| compound | space group | case | functional | remark | result |
|---|---|---|---|---|---|
| Ru(0001) (clean) | - | band of the symmetric C-H stretch of CH3 bonded to N (4 modes per cell) at the reacting site after the step Ti(NMe2)4 → Ti(NMe2)3* + NMe2*, 1.0 nm² cell | r²SCAN+rVV10 | the product may have lower forms | mean length of the stretching bonds 1.104 Å; Cartesian force constant between the bond's two atoms (along the bond) 26.9 eV/Å² |
| adsorbed AlH on Al-terminated Ni₂Al₃(101̄1) | - | - | rev-vdW-DF2 | - | shortest bond from adsorbate Al to surface Al 2.60 Å; Al-H bond length within the adsorbate 1.59 Å |
| monoclinic ZrO₂(1̄11) fluorinated to 18.0 F nm⁻² | - | etch step *ZrF4 + HCl(g) → *ZrF4-Cl + H (on 1 O), where Cl is shared with Zr (HCl splitting its H-Cl bond), at a site with one Zr that starts bonded to O at 1.97, O at 1.99, O at 2.24, F at 2.02, F at 2.07, F at 2.16 and F at 2.36 Å, 1.33 nm² cell | r²SCAN+rVV10 | the product is barely a minimum; the surface is metastable, as it has a lower form | length of the new Zr-Cl bond in the product 2.50 Å |
| bond cleavage in (CH₃)₂NNH₂* to yield CH₃N(CH₂)NH₂* and H* on Rh(111) with an acetylacetonate adlayer of 1.9 ligands nm⁻² | - | 1.57 nm² cell, acac: acetylacetonate | rev-vdW-DF2 | the barrier may be too high, as the path starts above the reactants' lowest state | C-H distance in the transition state (breaking bond) 1.57 Å; magnitude of the transition state's imaginary frequency (rigid slab) 889 cm-1; net Bader charge on the adsorbate in the transition state 0.35 e; zero-point correction to the forward barrier -0.19 eV |
| a-GaZnO (Ga:Zn = 1:5) | - | O atom (neighbours Zn at 1.97 Å (which has 4 O), Zn at 2.03 Å (4 O), Zn at 2.03 Å (4 O), Zn at 2.12 Å (4 O); 2.58 Å from the defect) at interstitial H (charge -1; as H on metal; nearest metals Zn at 1.5 Å, Zn at 2.0 Å, Zn at 2.7 Å, Zn at 2.8 Å and Zn at 3.0 Å) | r²SCAN ΔSCF | not checked against measurements; a learned potential made the glass; usually not the lowest form at this charge; without the cell's charged background, about 0.2 eV higher per unit of positive charge | core-level O 1s binding-energy shift (relative to its element's mean in the defect-free film) -0.60 eV |
| SiH₃N(CH₃)₂ surface species on the mixed Ni–Si termination of NiSi(111) with cyclopentadienyl (Cp) preadsorbed at an areal density of 1.9 nm⁻² | - | 1.54 nm² cell | optB88-vdW//rev-vdW-DF2 | the same calculation in rev-vdW-DF2 missed its lab check on clean surfaces; an adsorbed state may be short-lived; it may split as it lands; the clean surface's cell may differ in width | change in adsorption energy from the clean surface (positive if weaker) 0.33 eV |
| amorphous In-Ga-Zn oxide (In:Ga:Zn = 10:1:1) | - | O atom (bonded to 3 In and 1 Ga; 3.86 Å from the defect) at an O vacancy (charge +2; the missing O was bonded to 2 In and 1 Zn; nearest metals Zn at 1.9 Å, In at 2.2 Å, In at 2.3 Å, In at 3.2 Å and In at 3.5 Å) | HSE06 on r²SCAN geometries | such values missed their lab check; a learned potential made the glass | quadrupole coupling C_Q of ¹⁷O 3.92 MHz |
| bromellite (BeO) | - | O-site B, charge -3, no free-carrier scattering, 1e20 defects/cm³ | PBEsol (partly with r²SCAN force constants) + T-matrix and Boltzmann transport | the same calculation in r2SCAN missed its lab check on dopants that give free carriers | mean phonon-defect scattering rate from the mass change alone (3 THz) 0.017 ns⁻¹; mean phonon-defect scattering rate from the mass change alone (4 THz) 0.053 ns⁻¹; mean phonon-defect scattering rate from the mass change alone (6 THz) 0.27 ns⁻¹; mean phonon-defect scattering rate from the mass change alone (8 THz) 0.89 ns⁻¹; mean phonon-defect scattering rate from the mass change alone (12 THz) 7.5 ns⁻¹; mean phonon-defect scattering rate from the mass change alone (16 THz) 11 ns⁻¹ |
| a shorted capacitor of polar (Pca21) Hf0.5Zr0.5O2 (001) between RuAl(110) electrodes | - | 10 cation planes thick, ordered alloy, CsCl-type RuAl strained to fit the film, abrupt single-domain model, polarization counted from cubic fluorite | LDA on r²SCAN+rVV10 geometries | not checked against measurements | out-of-plane electric field in the film (negative if it opposes the polarization) 0.2 MV/cm |
| a-GaZnO (Ga:Zn = 1:2) | - | O atom (bonded to 1 Ga and 3 Zn; 2.74 Å from the defect) at an O vacancy holding one H (charge -1; as H on metal; the missing O was bonded to 1 Ga and 3 Zn; nearest metals Ga at 1.8 Å, Zn at 2.1 Å, Zn at 2.2 Å, Zn at 2.8 Å and Zn at 3.2 Å) | HSE06 on r²SCAN geometries | such values missed their lab check; a learned potential made the glass; metals trap two of the electrons, and in HSE06 such forms are almost never as stable as charge +1 | quadrupole coupling C_Q of ¹⁷O 2.92 MHz |
| W₂C | P3̄1m, #162 | Sn hopping between interstitial positions | r²SCAN | - | Bader charge of Sn (in the lowest state) 0.37 e; magnetic moment of Sn (in the lowest state) 0 μB; relaxation volume (in the lowest state) 20.0 Å³; shortest Sn-C distance (in the lowest state) 2.36 Å; shortest Sn-W distance (in the lowest state) 2.57 Å |
| Al₃Zr | I4/mmm, #139 | off-center H on the Al site, the 4d Al site, D023 structure | r²SCAN | another form may be the real one | relaxation volume (200-site supercell) -0.5 Å³; distance from the defect atom to the nearest Al atom 1.87 Å; displacement of the H defect atom from the center of its site 1.44 Å; Bader charge of the H defect atom -0.75 e |
| zinc-blende GaP | F-43m | Cr on Ga's site, charge -2, spin 5/2, about Td symmetry, nucleus: Ga with 4 P at 2.35 to 2.36 Å, 7.72 Å from the atom with the most spin, mean of 12 alike | HSE06 | the isotropic part lacks core polarization | principal ⁶⁹Ga hyperfine value (smallest in size) 2.67 MHz; principal ⁶⁹Ga hyperfine value (middle in size) 2.68 MHz; principal ⁶⁹Ga hyperfine value (largest in size) 2.97 MHz |
| individual Cr atom on the (111) surface of Au | - | - | RPBE | the same calculation in r2SCAN+rVV10 missed its lab check on barriers | hopping diffusion barrier in the easiest direction 0.046 eV |
| amorphous In-Ga oxide (In:Ga = 1:2) | - | Ga atom (with a share of the trapped electrons; neighbours O at 1.89, 1.92 and 2.04 Å; nearest metal Ga at 2.41 Å; 1.59 Å from the defect) at an O vacancy (charge 0; the missing O was bonded to 3 Ga; nearest metals Ga at 1.6 Å, Ga at 2.0 Å, Ga at 2.1 Å, In at 3.3 Å and Ga at 3.4 Å) | r²SCAN | a learned potential made the glass; includes a lasting rearrangement of the glass | gain of s electrons in the atom's sphere (relative to the same atom without the defect) 0.15 |
| unmodified nickel (111) | - | ordered monolayer of the phosphonic acid C8H19O3P (R-PO(OH)2 → RPO3* + H2, R = octyl), 3.85 molecules per nm², 1 per cell | BEEF-vdW on rev-vdW-DF2 geometries | this kind of calculation missed its lab check; such changes were mostly too negative | change in work function on coating -0.46 eV |
| reactant complex of the gas-phase ligand exchange ScCp2Cl + Al(CH3)3 → Sc(CH3)Cp2 + Al(CH3)2Cl | - | singlet | r²SCAN-D4//ωB97X-D3(BJ) | not checked against measurements | enthalpy at 298 K relative to the separated reactants -33.3 kJ/mol |
| V_O near the interface of orthorhombic HfO₂ with its (100) face on amorphous SiO₂ | - | 0.6 Å into the amorphous SiO2 from interface 1, at a site bonded to 1 Hf + 1 Si | HSE06 | one site in one model; a metastable level; this method missed its lab check | transition level above valence band of amorphous SiO2 (+1/0) 3.31 eV; transition level below conduction band of amorphous SiO2 (+1/0) 4.16 eV; transition level above valence band of orthorhombic HfO2 (0/-1) 5.63 eV; transition level below conduction band of orthorhombic HfO2 (0/-1) 0.40 eV; transition level above valence band of amorphous SiO2 (0/-1) 6.18 eV; transition level below conduction band of amorphous SiO2 (0/-1) 1.29 eV |
| fluorinated (001) surface of monoclinic HfO₂ with a bridging F coverage of 7.6 nm⁻² | - | surface Hf atom (bonded to 5 O and 2 F, and to F of the adsorbate; 1.4 Å below the adsorbate-free surface's top heavy atom) beside intact adsorbed BF3, coverage 0.95 per nm² | HSE06 ΔSCF on r²SCAN+rVV10 geometries | its lab check passed, but had no case like this; one of several forms of this termination; the surface is metastable, as it has a lower form; less sure for a transition metal in a compound | core-level Hf 4f7/2 binding-energy shift (relative to the substrate's own line) 0.77 eV |
| a-InGaZnO (In:Ga:Zn = 3:2:1) | - | Zn atom (neighbours O at 1.94, 1.96 and 2.04 Å; nearest metal Ga at 2.55 Å; 1.87 Å from the defect) at an O vacancy holding one H (charge 0; as H on metal; the missing O was bonded to 1 In, 1 Ga and 2 Zn; nearest metals Zn at 1.9 Å, Ga at 1.9 Å, Zn at 2.4 Å, In at 2.4 Å and Ga at 2.6 Å) | LAK on r²SCAN geometries | not checked against measurements; a learned potential made the glass; the isotropic part lacks core polarization; this form is never the stable one in HSE06 | isotropic ⁶⁷Zn hyperfine coupling 181 MHz; principal ⁶⁷Zn hyperfine value (smallest in size) 165 MHz; principal ⁶⁷Zn hyperfine value (middle in size) 172 MHz; principal ⁶⁷Zn hyperfine value (largest in size) 206 MHz |
| Au_3 on β-Si₃N₄(101̄0) (4.5 NH₂ nm⁻² and 4.5 NH nm⁻²) | - | lowest form found, unreacted with the surface | PBEsol | the same calculation in r2SCAN+rVV10 missed its lab check; may include a change of the surface itself | binding energy per atom against isolated adatoms (positive if bound) 1.22 eV; energy to detach one atom as an isolated adatom 0.82 eV; energy per atom relative to the bulk metal 1.29 eV; binding energy per atom against free atoms (positive if bound) 2.44 eV |
| adsorbed Al(Me-amd) → adsorbed Al + adsorbed Me-amd on a mixed-terminated (Al/Ru) RuAl(110) slab | - | Me-amd: N,N'-dimethylacetamidinate | r²SCAN+rVV10//rev-vdW-DF2 | the same calculation in rev-vdW-DF2 missed its lab check; DFT didn't follow the whole path; the slab's lower magnetic state isn't used | activation barrier from the adsorbed reactant 0.77 eV |
| a-InGaZnO (In:Ga:Zn = 4:1:1) | - | O atom (bonded to 2 In and 1 Zn; 2.61 Å from the defect) at an O vacancy holding two H (charge 0; as two H on metals; the missing O was bonded to 3 In; nearest metals In at 2.1 Å, In at 2.2 Å, In at 2.2 Å, In at 3.0 Å and In at 3.4 Å) | r²SCAN | such values missed their lab check; a learned potential made the glass | quadrupole coupling C_Q of ¹⁷O 6.58 MHz; field-gradient asymmetry η 0.39 |
| CoSi2 | Fm-3m | cleavage through a sheet of Al on Co sites in the (111) plane, fluorite-type structure, 2.05 Al per nm² or 1 per 4 primitive cells of the plane, neutral cell, cut between atomic planes 1.53 Å apart, with Si outermost on both sides | PBEsol on rescaled r²SCAN geometries | not checked against measurements | change in the relaxed work of separation per Al atom (its segregation energy from the crystal to the new surface, negative if it embrittles) -1.17 eV; relative change in the relaxed work of separation (from the pure crystal's) -11.2 %; relaxed work of separation (both faces together) 3.04 J/m² |